DFT results

Calculations on Ti2Pt in I4/mmm, #139 with DFT (r2SCAN) yield an atomic volume of 15.9 Å3/atom.
With DFT (r2SCAN), we obtain for BaRuOF4 in Pbcm an atomic volume of 14.1 Å3/atom.
Calculations on Y2CuSi3 in P6/mmm, #191 with DFT (r2SCAN) yield an atomic volume of 18.7 Å3/atom.
Calculations on Tb2NpN4 in Pbam, #55 with DFT (r2SCAN) yield an atomic volume of 14.1 Å3/atom.
Calculations on RuBrCl6 in C2/c, #15 with r2SCAN+rVV10 yield an atomic volume of 27.6 Å3/atom.
With DFT (r2SCAN), we obtain for Rb6AgF8 in P-1, #2 an atomic volume of 20.5 Å3/atom.
Calculations on Ta2S3 in P21/m, #11 with DFT (r2SCAN) yield an atomic volume of 17.8 Å3/atom.
Calculations on ordered YSn0.5Si0.5 in P21/m, #11 with DFT (r2SCAN) yield an atomic volume of 24.7 Å3/atom.